First-principles data

- rhombohedral CdAlSbSe (R3m, No. 160): r2SCAN+rVV10 density 4.93 g/cm³, energy above competing phases -15 meV/atom, cohesive energy 3.16 eV/atom
- monoclinic SrCaZn₂O₄ (P2₁/c, No. 14): r2SCAN meta-GGA density 5.20 g/cm³, energy above competing phases 38 meV/atom, cohesive energy 4.61 eV/atom
- monoclinic CdTe₃ (Cc, No. 9): r2SCAN+rVV10 computed band gap 0.60 eV
- trigonal Li₂YAg₂Te₄ (P3̄m1, No. 164): optB86b-vdW net moment 0.00 μB per atom
- cubic K₆MgBr₈ (Fm3̄m, No. 225): r2SCAN meta-GGA volume 36.8 Å³ per atom
- tetragonal TiNb₄MoSn₂ (P4̄m2, No. 115): r2SCAN meta-GGA volume 18.1 Å³ per atom
- monoclinic LiBaMgGaGeN₄ (P2/m, No. 10): r2SCAN meta-GGA net moment 0.00 μB per atom
- Pu2C3-type lanthanum sesquicarbide, (310) surface plane: r2SCAN meta-GGA surface energy 0.86 J/m²
- trigonal CdZn₂TeIBr₃ (P3m1, No. 156): HSE06 hybrid DFT (remark: without spin-orbit coupling) computed band gap 0.00 eV
- cubic LiRhO₂: HSE06 with spin-orbit coupling where it matters, at 300 K density-of-states mass of the holes in HSE06 12.56 mₑ
- tetragonal Co₇Ni₈Ga (P4/mmm, No. 123), (114) surface plane: r2SCAN meta-GGA surface energy 2.11 J/m²
- monoclinic AlAsO₄ (aluminium arsenate) (P2/c, No. 13): r2SCAN meta-GGA bulk modulus 247 GPa [experiment: AlAsO4 (trigonal, P3121): bulk modulus = 36 GPa]
- L10 CoNi: r2SCAN meta-GGA energy of formation -0.01 eV per atom
- NaBi2TaO6 (Pa-3): r2SCAN meta-GGA density 7.55 g/cm³, energy above competing phases 59 meV/atom, cohesive energy 5.10 eV/atom
- monoclinic Cs₆K₄Pd₃Pt₂C₁₀ (Cm, No. 8), temperature: 300: Boltzmann equation in the hybrid HSE06 mean lattice thermal conductivity at 300 K by the Boltzmann equation in HSE06 1.80 W/(m K), lattice thermal conductivity in its worst direction at 300 K by the Boltzmann equation in HSE06 0.51 W/(m K), ratio of the best direction's lattice thermal conductivity to the worst's at 300 K by the Boltzmann equation in HSE06 8.40, mean width of the phonons, as a share of their frequency, at 300 K by the Boltzmann equation in HSE06 4.52 %, share of the lattice thermal conductivity that is tunnelling between modes at 300 K by the Boltzmann equation in HSE06 30.15 %
- orthorhombic MgHg₂Te₃ (Imm2, No. 44): r2SCAN meta-GGA energy of formation -0.48 eV per atom